Within r2SCAN+rVV10, a polar Pca2_1 Hf0.5Zr0.5O2(001) slab between the Ti faces of two TiN(111) electrodes shorted together (8 cation planes thick, ordered alloy, rock-salt TiN strained to fit the film, abrupt single-domain model, polarization counted from cubic fluorite, with Nb in place of all the outermost cations and 1/2 O added for each outermost cation at its top interface, polarized away from the top interface, planes counted from the interface that the polarization points away from) (remark: not checked against measurements; the film became distorted at an interface) is found to have a cation ⟨q_Bader⟩ in cation layer 1 of 2.05 e, a cation ⟨q_Bader⟩ in cation layer 2 of 2.66 e, a cation ⟨q_Bader⟩ in cation layer 3 of 2.67 e, a cation ⟨q_Bader⟩ in cation layer 4 of 2.67 e, a cation ⟨q_Bader⟩ in cation layer 5 of 2.67 e and a cation ⟨q_Bader⟩ in cation layer 6 of 2.64 e.
Within DFT (r2SCAN), a Mn-for-Al substitution in α-aluminium oxide (total magnetic moment 3 μB for q = +1 and 4 μB for q = 0) (remark: a lower electronic state was found; such energies were too low in their lab check) is found to have a vertical optical emission energy, conduction band to defect, charge +1 before capture of 3.23 eV, an E_opt (vertical), electron photoionization to the conduction band from charge 0 of 5.97 eV, a vertical emission energy for radiative hole capture at charge state 0 of 1.18 eV and a vertical optical ionization energy, hole to the valence band, initial charge state +1 of 3.92 eV.
the reaction HfBr4(g) + 2 SiH4(g) → HfSi2(s) + 2 H2(g) + 4 HBr(g) was studied in rev-vdW-DF2 (remark: this method missed its lab check, putting depositions too far uphill), where its E_elec(products) − E_elec(reactants) equals 3.39 eV, its reaction free energy at 200 °C with each gas at 1 bar equals 1.64 eV, its reaction free energy at 300 °C with each gas at 1 bar equals 1.31 eV and its reaction free energy at 400 °C with each gas at 1 bar equals 0.97 eV.
Within PBEsol on HSE06 geometries, Na on In's site in zinc-blende InP (F-43m) (charge -1, spin 1/2, about C3v symmetry, nucleus: In with 4 P at 2.55 to 2.57 Å, 2.56 Å from the atom with the most spin, mean of 3 alike) (remark: the isotropic part lacks core polarization) is found to have a ¹¹⁵In isotropic hyperfine constant of -65.8 MHz and a ¹¹⁵In dipolar hyperfine coupling T (A∥ = A_iso + 2T) of -2.19 MHz.
Within collision-limit rate theory on PBE0-D3(BJ)//ωB97X-D3(BJ), the gas-phase formation of In(OH)3 and HF from In(OH)2F and H2O by protonolysis (remark: the same calculation in ωB97M-V missed its lab check on rates; no saddle was found, and the real rate may be far lower) is found to have a log10 of an upper bound on the high-pressure-limit rate coefficient in cm³ molecule⁻¹ s⁻¹ at 100 °C of -14.1, a log10 of an upper bound on the high-pressure-limit rate coefficient in cm³ molecule⁻¹ s⁻¹ at 200 °C of -13.2, a log10 of an upper bound on the high-pressure-limit rate coefficient in cm³ molecule⁻¹ s⁻¹ at 300 °C of -12.5 and a log10 of an upper bound on the high-pressure-limit rate coefficient in cm³ molecule⁻¹ s⁻¹ at 400 °C of -12.0.
Within PBEsol (partly with r2SCAN force constants) + T-matrix and Boltzmann transport, Cr in an interstitial position in zinc-blende gallium(III) arsenide (charge state +1, 5 unpaired electrons, free-carrier scattering neglected, defect concentration 1 × 10²⁰ cm⁻³) (remark: the same calculation in r2SCAN missed its lab check on dopants that give free carriers; the defect's scattering is probably a little low; leaves out scattering by the defect's spin or reorientation) is found to have a mean defect-induced phonon scattering rate at 0.5 THz of 0.039 ns⁻¹, a mean defect-induced phonon scattering rate at 1 THz of 1.3 ns⁻¹, a mean defect-induced phonon scattering rate at 1.5 THz of 47 ns⁻¹, a mean defect-induced phonon scattering rate at 2 THz of 71 ns⁻¹, a mean defect-induced phonon scattering rate at 3 THz of 50 ns⁻¹ and a mean defect-induced phonon scattering rate at 4 THz of 74 ns⁻¹.
an O vacancy with added F near the interface of Al2O3 on cation-terminated In0.5Ga0.5As(001) (0.1 Å into the In0.5Ga0.5As from interface 1, the upper cation-terminated (001) face of In0.5Ga0.5As against Al2O3) was studied in hybrid DFT (HSE06) (remark: one site in one model; includes a wider rearrangement of the stack; not checked against measurements), where its defect passivation energy with a reservoir of F2 molecules and a mid-gap Fermi level in In0.5Ga0.5As (negative for an exothermic reaction) equals -3.81 eV and its energy of passivation by HF with release of 1/2 H2 (exothermic if negative), Fermi level at mid-gap of In0.5Ga0.5As equals -0.91 eV.
Bi on Al sites at the Σ9 (221)[1-10] STGB in fcc Al (one Bi per 0.48 nm² of grain boundary, 0 K tensile test along the boundary normal without Poisson contraction, 80-site bicrystal, smallest width 5.6 Å, boundary separation 14 Å, strain referenced to the pristine bicrystal length, tensile positive) was studied in DFT-PBEsol (remark: not fully relaxed; a rearranged structure's, as it has already given way in part), where its σnn(ε = 18%) equals 6.2 GPa and its σnn(ε = 21%) equals 5.2 GPa.